Calculated properties

When MgHgI4 (space group P-4m2) (-0.75% equibiaxial strain in (001)) is calculated with HSE06@PBE, the calculated band gap is 2.71 eV.
We ran r2SCAN+rVV10 on Sr2CrGeO6 (space group Fm-3m) and found that its calculated band gap is 0.00 eV.
When Pt3PdGeSi3 (space group Pm) (+0.5% biaxial strain in the (010) plane) is calculated with r2SCAN meta-GGA, the calculated band gap is 0.00 eV.
In the lab, unstrained LaAlO3 (perovskite) shows a band gap of 5.6 eV (d-state bandgap). When cubic perovskite LaAlO3 (-2% equibiaxial strain in (111)) is calculated with HSE03, the calculated band gap is 4.57 eV.
We ran GW (G0W0@PBE) on LaBiAl2O6 (space group Imm2) and found that its calculated band gap is 4.39 eV.
We ran HSE06@PBE on GeSi9 (space group Cm) and found that its calculated band gap is 1.11 eV.
When CsRbTeI6 (space group F-43m) (+4.5% [001] uniaxial strain, lateral dimensions fixed) is calculated with HSE06 hybrid DFT, the calculated band gap is 1.84 eV.
When Co5Pt3Pd2 (space group P2/m) (spins antiparallel between neighbouring (010) planes) is calculated with LDA (VWN), the calculated band gap is 0.00 eV.
When Sc2InAl3Cu3O12 (space group Cm) is calculated with LAK, the calculated band gap is 0.00 eV.
When B2NAs (space group P-4m2) is calculated with HSEsol, the calculated band gap is 0.65 eV.
When SiO2 (P3221) is measured, the band gap is 9.0 eV (quartz, approximate). When α-quartz SiO2 is calculated with HSE06@PBE, the calculated band gap is 7.69 eV.
We ran HSE06@PBE on sinoite (Si2N2O) (+1% equibiaxial strain in (001)) and found that its calculated band gap is 6.36 eV.
When InAl3S6 (space group Cm) is calculated with HSE06@PBE, the calculated band gap is 2.37 eV.
We ran HSE06 hybrid DFT on Sn6SSe2Te3 (space group C2/m) ((001) plane strained biaxially by +2%, remaining dimensions unchanged) and found that its calculated band gap is 0.00 eV.
In the lab, Mg0.5Zn0.5O (alloy) shows a band gap of 4.5 eV (film, metastable solid solution). We ran GW (G0W0@PBEsol) on MgZnO2 (space group R-3m) and found that its calculated band gap is 4.56 eV.
When TlTe (space group I4/mcm) is calculated with DFT-LDA, the calculated band gap is 0.00 eV.
We ran DFT (PBEsol) on CoV2 (space group Fm-3m) and found that its calculated band gap is 0.00 eV.
We ran DFT (PBE) on In4P2AsSb (space group R3m) and found that its calculated band gap is 0.00 eV.
We ran MS2 on a sheet of Ge2SeTe and found that its calculated band gap is 0.62 eV.
We ran GW (G0W0@PBE) on BaSrO2 (space group P4/mmm) (P = 3 GPa) and found that its calculated band gap is 3.43 eV.
We ran DFT-LDA on GaAlN2 (space group R3m) (R3m order with 25% unlike pairs) and found that its calculated band gap is 2.64 eV.
When WMoO6 (space group P21) (+1.6% biaxial strain in the (001) plane) is calculated with PBE0@PBE, the calculated band gap is 3.59 eV.
When a 2D slab of InGaSe2 (uniaxial strain εyy = -1.6%, y in-plane and ⊥ shortest lattice vector) is calculated with HSE06+D3(BJ) (remark: doubtful: the step to a band edge, which was taken from another method's bands, may not hold here), the calculated band gap is 2.37 eV.
We ran DFT (PBE) on VW2CN2 (space group Cm) ((010) plane strained biaxially by +3%, remaining dimensions unchanged) and found that its calculated band gap is 0.00 eV.